Simulation summary

wurtzite ZnO, tin substituting for zinc, charge +1, spin 1/2, about C3v symmetry, nucleus: Zn with 4 O at 1.94 to 2.05 Å, 3.29 Å from the atom with the most spin, mean of 3 alike / r²SCAN on HSE06 geometries (remark: probably depends on the cell's size) / zinc-67 nuclear quadrupole coupling constant (NQCC): 18.0 MHz / spin-up minus spin-down electron count in the atom's Voronoi cell: 0.009 electrons